DFT results

harmonic transition-state theory on rev-vdW-DF2 gives the reaction CH3CH(CH3)OH* → CH3C(CH3)OH* + H* on Ru(0001) precovered with 1.9 chd per nm² (1.59 nm² cell, chd: 1,3-cyclohexadiene) (remark: this method missed its lab check on clean surfaces' barriers; may be too fast, as any rise to the separated fragments isn't counted) a log10 k_fwd (s⁻¹) at 200 °C of 4.9, a log10 k_fwd (s⁻¹) at 300 °C of 6.2 and a log10 k_fwd (s⁻¹) at 400 °C of 7.2.